First-principles data

formula  symmetry  system  method  result
Ga2In4P3As3  No. 6  Si-for-Ga substitution (Si(Ga)) (next to 1 As and 3 P), substitution level 1/4  r²SCAN  lattice constant a 7.143 Å; lattice constant b 4.176 Å; lattice constant c 10.11 Å; mean distance from the doped site to its 4 nearest neighbours 2.369 Å; change in volume per atom -0.185 %
ZnPd8Mg2  No. 65  -  r²SCAN  lattice constant a 5.614 Å; lattice constant b 5.619 Å; lattice constant c 10.82 Å
chalcopyrite GaCuTe2  No. 122  Ru-for-Ga substitution (Ru(Ga)), substitution level 1/10  r²SCAN  lattice constant a 6.019 Å; lattice constant c 12.00 Å; mean distance from the doped site to its 4 nearest neighbours 2.563 Å; change in volume per atom -0.612 %
Ag2ScSb  No. 123  Ta-for-Sc substitution (Ta(Sc)), substitution level 1/8  r²SCAN  lattice constant a 4.099 Å; lattice constant c 4.760 Å; mean distance from the doped site to its 12 nearest neighbours 3.030 Å; change in volume per atom -1.321 %
ordered GaTe0.25Se0.25S0.5  -  two-dimensional (2D) nanosheet  r²SCAN  lattice constant a 3.770 Å; lattice constant b 6.486 Å; height between the outermost atoms 5.016 Å
GaB2P3  No. 44  -  HSE06  lattice constant a 3.380 Å; lattice constant b 10.23 Å; lattice constant c 4.892 Å; density 3.619 g/cm³; mean distance to the nearest neighbour 2.030 Å; shortest distance between two atoms 1.981 Å
Sn2GeSi2  C2/m  -  r²SCAN  lattice constant a 7.243 Å; lattice constant b 4.184 Å; lattice constant c 17.48 Å
Ti3InN  Pm-3m  As substituting for Ti, 1 in 24  r²SCAN  lattice constant a 4.196 Å; mean distance from the doped site to its 2 nearest neighbours 2.195 Å; change in volume per atom 1.049 %
W5NbTa2  No. 115  Sc-for-Nb substitution (Sc(Nb)), substitution level 1/4  r²SCAN  lattice constant a 4.538 Å; lattice constant c 6.439 Å; mean distance from the doped site to its 8 nearest neighbours 2.825 Å; change in volume per atom 0.343 %
Zn2CdS2Se  No. 8  Ag-for-Cd substitution (Ag(Cd)) (next to 4 S), substitution level 1/6  r²SCAN  lattice constant a 6.861 Å; lattice constant b 3.961 Å; lattice constant c 19.87 Å; mean distance from the doped site to its 4 nearest neighbours 2.487 Å; change in volume per atom -0.661 %
Ni5Pd2Fe  No. 55  Au-for-Fe substitution (Au(Fe)), substitution level 1/4  GGA-PBEsol  lattice constant a 5.107 Å; lattice constant b 10.22 Å; lattice constant c 3.631 Å; mean distance from the doped site to its 12 nearest neighbours 2.622 Å; change in volume per atom 1.613 %
Y6As2PTe3  No. 2  -  r²SCAN  lattice constant a 4.173 Å; lattice constant b 8.546 Å; lattice constant c 9.517 Å
AsSBr  No. 11  Zn-for-As substitution (Zn(As)), substitution level 1/8  r2SCAN+D3(BJ)  lattice constant a 6.202 Å; lattice constant b 3.660 Å; lattice constant c 6.554 Å; mean distance from the doped site to its 6 nearest neighbours 2.580 Å; change in volume per atom -2.907 %
Ag2Cu7Al3  Imm2  -  r²SCAN  lattice constant a 3.674 Å; lattice constant b 11.13 Å; lattice constant c 7.688 Å; density 7.836 g/cm³; mean distance to the nearest neighbour 2.540 Å; shortest distance between two atoms 2.505 Å
PbCdCs2  No. 63  K-for-Cs substitution (K(Cs)), with 12.5% potassium  HSE06  lattice constant a 12.12 Å; lattice constant b 8.929 Å; lattice constant c 7.102 Å; mean distance from the doped site to its 15 nearest neighbours 4.348 Å; change in volume per atom -2.273 %
Au2Sn2Sb  Cmc21  Pb substituting for Sn (next to 3 Au and 1 Sb), 1 in 12  r²SCAN  lattice constant a 4.343 Å; lattice constant b 12.81 Å; lattice constant c 9.633 Å; mean distance from the doped site to its 4 nearest neighbours 2.918 Å; change in volume per atom 0.345 %